Computed values

When Fe3C-type Pd3Si is calculated with HSE06 hybrid DFT, the mean atomic volume is 14.4 Å^3/atom. When cubic perovskite TlMnCl3 (Pm-3m) is calculated with SCAN, the mean atomic volume is 24.7 Å^3/atom.